formula & symmetry & method & result \\
\hline
ScPd2 & Pnma & DFT-r2SCAN & electron occupation of the 3d subshell per scandium atom 1.7; occupied Sc 3d band center relative to the Fermi level -2.75 eV; electron occupation of the 4d subshell per palladium atom 9.3; occupied Pd 4d band center relative to the Fermi level -3.29 eV \\
thallium rhenium chloride (Tl$_6$ReCl$_{12}$) & R$\bar{3}$ & r²SCAN+rVV10 & electron occupation of the 6s subshell per thallium atom 1.8; occupied Tl 6s band center relative to the Fermi level -3.43 eV; electron occupation of the 6p subshell per thallium atom 0.9; electron occupation of the 5d subshell per rhenium atom 4.9; occupied Re 5d band center relative to the Fermi level -3.80 eV; electron occupation of the 3p subshell per chlorine atom 5.3 \\
Ca$_3$Ni$_3$Al intermetallic & Cmcm & DFT-r2SCAN & electron occupation of the 3d subshell per nickel atom 9.1; occupied Ni 3d band center relative to the Fermi level -1.68 eV; electron occupation of the 3p subshell per aluminum atom 2.8; occupied Al 3p band center relative to the Fermi level -2.53 eV \\
Sr$_3$Fe$_2$GeO$_9$ & P$\bar{3}$m1 & r²SCAN+U & electron occupation of the 2p subshell per oxygen atom 5.1; occupied O 2p band center relative to the Fermi level -2.39 eV \\
Ba2SrRhO6 & C2/m & DFT-r2SCAN & electron occupation of the 5p subshell per barium atom 5.9; occupied Ba 5p band center relative to the valence band maximum -10.84 eV; electron occupation of the 4d subshell per rhodium atom 6.4; occupied Rh 4d band center relative to the valence band maximum -4.63 eV; electron occupation of the 2p subshell per oxygen atom 5.1; occupied O 2p band center relative to the valence band maximum -1.68 eV \\
cesium lithium thallium fluoride (Cs$_2$LiTlF$_6$) & Fm$\bar{3}$m & DFT-r2SCAN & electron occupation of the 5p subshell per cesium atom 5.9; occupied Cs 5p band center relative to the valence band maximum -4.05 eV; electron occupation of the 6s subshell per thallium atom 0.7; occupied Tl 6s band center relative to the valence band maximum -4.30 eV; electron occupation of the 6p subshell per thallium atom 0.6; occupied Tl 6p band center relative to the valence band maximum -2.55 eV \\
Sr$_2$Zn$_3$Ga$_4$Al intermetallic & P$\bar{4}$m2 & DFT-r2SCAN & electron occupation of the 3d subshell per zinc atom 9.9; occupied Zn 3d band center relative to the Fermi level -7.51 eV; electron occupation of the 4s subshell per gallium atom 1.4; occupied Ga 4s band center relative to the Fermi level -6.26 eV; electron occupation of the 4p subshell per gallium atom 2.9; occupied Ga 4p band center relative to the Fermi level -2.55 eV \\
Sr$_2$Au$_3$Ga intermetallic & Fmmm & DFT-r2SCAN & electron occupation of the 5d subshell per gold atom 9.8; occupied Au 5d band center relative to the Fermi level -4.60 eV; electron occupation of the 4s subshell per gallium atom 1.6; occupied Ga 4s band center relative to the Fermi level -6.24 eV; electron occupation of the 4p subshell per gallium atom 2.7; occupied Ga 4p band center relative to the Fermi level -2.38 eV \\
BaBiO2(NO3) & Cm & DFT-r2SCAN & electron occupation of the 5p subshell per barium atom 5.9; occupied Ba 5p band center relative to the valence band maximum -10.86 eV; electron occupation of the 6s subshell per bismuth atom 1.6; occupied Bi 6s band center relative to the valence band maximum -8.22 eV; electron occupation of the 6p subshell per bismuth atom 1.5; occupied Bi 6p band center relative to the valence band maximum -2.86 eV \\
Sr2FeScAsO3 & P4/nmm & DFT-r2SCAN & electron occupation of the 3d subshell per iron atom 6.7; occupied Fe 3d band center relative to the valence band maximum -2.87 eV; electron occupation of the 3d subshell per scandium atom 1.3; occupied Sc 3d band center relative to the valence band maximum -4.33 eV; electron occupation of the 4s subshell per arsenic atom 1.7; occupied As 4s band center relative to the valence band maximum -11.28 eV \\
4H-gold & - & DFT-r2SCAN & electron occupation of the 5d subshell per gold atom 9.8; occupied Au 5d band center relative to the Fermi level -4.26 eV \\
scandium cobalt arsenide (ScCoAs$_2$) & P4/nmm & DFT-r2SCAN & electron occupation of the 4p subshell per arsenic atom 3.7; occupied As 4p band center relative to the Fermi level -4.10 eV \\
scandium monoselenide & P6$_3$/mmc & DFT-r2SCAN & electron occupation of the 3d subshell per scandium atom 2.0; occupied Sc 3d band center relative to the Fermi level -3.03 eV; electron occupation of the 4p subshell per selenium atom 4.7; occupied Se 4p band center relative to the Fermi level -5.10 eV \\
Ba4GdSbO8 & Cmmm & DFT-r2SCAN & electron occupation of the 5p subshell per barium atom 5.9; occupied Ba 5p band center relative to the valence band maximum -11.37 eV; electron occupation of the 5d subshell per gadolinium atom 1.4; occupied Gd 5d band center relative to the valence band maximum -2.84 eV; electron occupation of the 4f subshell per gadolinium atom 7.1; occupied Gd 4f band center relative to the valence band maximum -2.16 eV \\
strontium copper silver arsenide (Sr$_2$Cu$_4$AgAs$_3$) & P$\bar{4}$m2 & DFT-r2SCAN & electron occupation of the 4p subshell per arsenic atom 4.4; occupied As 4p band center relative to the Fermi level -3.36 eV \\
LaPd2Bi2 & P21/m & r²SCAN+rVV10 & electron occupation of the 6s subshell per bismuth atom 1.7; occupied Bi 6s band center relative to the Fermi level -11.35 eV; electron occupation of the 6p subshell per bismuth atom 3.4; occupied Bi 6p band center relative to the Fermi level -3.29 eV \\